Calculated properties

compound & space group & system & method & remark & ⁷⁵As isotropic hyperfine coupling constant a_iso [MHz] & ⁷⁵As anisotropic hyperfine constant b (A∥ = a + 2b) [MHz] \\
\hline
zinc-blende GaAs & F-43m & Sn on As's site, charge 0, spin 1/2, about C1 symmetry, nucleus: As with 4 Ga at 2.44 to 2.46 Å, 4.06 Å from the atom with the most spin & DD-PBE0 on HSE06 geometries & probably depends on the cell's size; sensitive to the k-mesh; the isotropic part lacks core polarization & 7.41 & 17.2 \\